DFT results

substitutional fluorine impurity (F_O) in low-density (5.24 g cm⁻³) amorphous InGaZnO4, on O site, pre-defect bond distances to Ga/In/In = 1.87/2.11/2.15 Å by HSE06 (relaxed in HSE06) (remark: a learned potential made the glass; not checked against measurements; one site in one model) -> O-vacancy filling reaction energy vs. ½F2 (q_empty = 0, q_filled = +1, EF at CBM, favorable below zero) -3.70 eV, O-vacancy filling reaction energy vs. ½F2 (q_empty = +2, q_filled = +1, EF at CBM, favorable below zero) -4.44 eV
F on O's site in amorphous In2O3, mean over sites by HISS (remark: a learned potential made the glass; not checked against measurements; the sites that gave a value needn't be typical) -> O-vacancy filling reaction energy vs. ½F2 (q_empty = 0, q_filled = +1, EF at CBM, favorable below zero) -4.86 eV, O-vacancy filling reaction energy vs. ½F2 (q_empty = +2, q_filled = +1, EF at CBM, favorable below zero) -4.66 eV